Simulation summary

With r2SCAN+rVV10, we obtain for the etch step (*N)2(*NH)SiF + H2O(g) → (*N)(*NH)SiF(OH) + *NH (H2O breaking the Si-N back bond (to *N)) on Si₃N₄ (amorphous, surface F: 4.3 nm⁻², surface NH: 4.3 nm⁻²) (site: Si, initial bonds: F 1.59 Å, N 1.69 Å, N 1.80 Å, N 1.84 Å, bond broken: 1.84 Å, cell area: 1.16 nm²) (remark: one patch of a glass that a learned potential made; one site of one small amorphous model; the surface is metastable, as it has a lower form) a Si-O distance at the transition state (a bond that the reaction forms) of 1.99 Å, a N-H distance at the transition state (a bond that the reaction forms) of 2.27 Å, a scissile O–H bond length in the transition structure of 0.98 Å and a scissile Si–N bond length in the transition structure of 2.10 Å.